{"compound": "Mn5Ta", "space_group": "P-62m, No. 189", "method": "SevenNet-0 (machine-learned potential)", "elastic stiffness constant C44 [GPa]": 46.23, "Voigt-Reuss-Hill Poisson ratio ν_VRH": 0.416, "vL (polycrystal) [km s⁻¹]": 5.466, "polycrystalline transverse sound velocity [km s⁻¹]": 2.073, "θD from the mean sound velocity [K]": 304.5}